First-principles data

With OFR2, we obtain for Al3 Fe4 in I4/mmm a density of electronic states g(E) within roughly 0.2 eV on either side of the Fermi level of 0.447 states/eV per atom, a spin polarization ratio near the Fermi energy of 4.08 % and a maximum local spin moment of 2.417 μB.